Compound, System, Functional, Remark, Result
Si in place of C close to the boundary between the SiO₂ film and the 4H-SiC(112̄0) substrate, "at a depth of 0.5 Å in the 4H-SiC from interface 1, site bound to 4 Si", HSE, one site in one model; this method missed its lab check, thermodynamic transition level ε(+2/0) relative to the 4H-SiC valence band maximum 0.85 eV; EC − ε(+2/0) of 4H-SiC 2.28 eV; Fermi level above the amorphous SiO₂ VBM at which charge states +2 and 0 have equal formation energy 3.26 eV; (+2/0) charge transition level below the CBM of amorphous SiO₂ 4.22 eV
vacancy on the Si site near the Al₂O₃-on-4H-SiC(0001) interface, "Si-face (0001) 4H-SiC/Al₂O₃ interface 1, 0.8 Å into the 4H-SiC, 3C+1O coordination", r²SCAN, one site in one model; a metastable level in HSE06; the defect moves or rebonds away from this site; the same calculation in HSE06 missed its lab check, thermodynamic transition level ε(+2/+1) relative to the 4H-SiC valence band maximum 1.54 eV